We ran r2SCAN+rVV10 on the (103) facet of AgAlCd2Te4 [I-4] and found that its specific surface energy is 0.48 J/m². When the (10-12) surface of HfTa3C2 [P-3m1] is calculated with r2SCAN, the specific surface energy is 2.95 J/m². When the (22-3) facet of Cd2Hg2Te5Zn [C2] is calculated with r2SCAN+rVV10, the specific surface energy is 0.34 J/m². We ran r2SCAN on the (102) facet of tetragonal chalcocite (dicopper sulfide) and found that its specific surface energy is 0.37 J/m². We ran r2SCAN on the (0001) facet of AlHfNi [P-62m] (spin-unpolarized) and found that its specific surface energy is 2.29 J/m². We ran r2SCAN on the (010) surface of Ti3Zn2Ga [Cmmm] and found that its specific surface energy is 1.75 J/m². We ran r2SCAN+rVV10 on the (001) facet of As3Ge3K [Pnma] and found that its specific surface energy is 0.36 J/m². We ran r2SCAN on the (001) facet of Mg2NiO8Ta2 [C2/c] and found that its specific surface energy is 1.32 J/m². When the (11-20) surface of Mo4Ru [R-3m] is calculated with r2SCAN, the specific surface energy is 2.82 J/m². We ran r2SCAN on the (10-14) facet of GeSSc2 [R-3m] and found that its specific surface energy is 0.76 J/m². We ran r2SCAN on the (11-20) facet of Hf2Ir3V [R-3m] and found that its specific surface energy is 2.56 J/m². We ran r2SCAN+rVV10 on the (001) facet of Fe5Ir3 [Cmmm] and found that its specific surface energy is 2.82 J/m².